Simulation summary

Compound & Case & Theory & Effective CN of Ge & Mean bond length around Ge [Å] & Effective CN of Hf & Mean bond length around Hf [Å] & Effective CN of Zr & Mean bond length around Zr [Å] \\
\hline
germanium-doped Hf$_{0.75}$Zr$_{0.25}$O$_2$, antipolar orthorhombic phase (Pbca), dopant concentration 3.12% of cation sites & 0 GPa, Hf$_{23}$Zr$_8$GeO$_{64}$ quasirandom supercell, single configuration & r2SCAN+rVV10 & 5.8 & 1.955 & 6.8 & 2.133 & 6.8 & 2.146 \\